{"formula": "copper (Cu)", "sg": "Fm-3m, No. 225", "case": "Fe_Cu center", "xc": "PBEsol", "Fe defect site moment along the supercell's total magnetic moment [μB]": 2.59}